Calculated properties

At the optB88-vdW level, VCo6Ge (P4/mmm) shows a mean density of states in a window of roughly ±0.2 eV centred on EF of 1.256 states/eV per atom, a spin polarization near the Fermi level of -42.59 % and a maximum spin magnetic moment on a single atom of 1.386 μ_B. At the HSE level, AsBa2Cu2P (P-6m2, No. 187) (+3% equibiaxial strain in (10-10)) shows a mean density of states in a window of roughly ±0.2 eV centred on EF of 0.049 states/eV per atom. According to GGA-PBEsol, CrHfN2W2 (P4mm, No. 99) (with the lattice vectors of TiW2CrN2) has a mean density of states in a window of roughly ±0.2 eV centred on EF of 0.302 states/eV per atom. According to HSE, GeOs4P3Sr2 (Amm2, No. 38) (under 12 GPa) has a mean density of states in a window of roughly ±0.2 eV centred on EF of 0.244 states/eV per atom. According to GGA-PBEsol, NiPt6Ru (P4/mmm, No. 123) has a mean density of states in a window of roughly ±0.2 eV centred on EF of 1.572 states/eV per atom, a spin polarization near the Fermi level of -8.92 %, a Voigt–Reuss–Hill shear modulus of 104.0 GPa, a Young's modulus E in the Hill approximation of 278.3 GPa, an elastic constant C11 of 397.7 GPa and an elastic constant C12 of 227.4 GPa. At the r²SCAN+D3(BJ) level, Ti3S4Te2 (P-3m1) shows a mean density of states in a window of roughly ±0.2 eV centred on EF of 0.348 states/eV per atom. According to LDA, C5Si2Ta2Ti (P3m1, No. 156) (under 20 GPa) has a mean density of states in a window of roughly ±0.2 eV centred on EF of 0.376 states/eV per atom. At the r²SCAN level, Cu6GaSb (Pmm2) (+6.75% shear strain between [001] and [100]) shows a mean density of states in a window of roughly ±0.2 eV centred on EF of 0.259 states/eV per atom, a strain energy of 9.712 meV atom⁻¹ and a shearing stress (τ) of 3.571 GPa.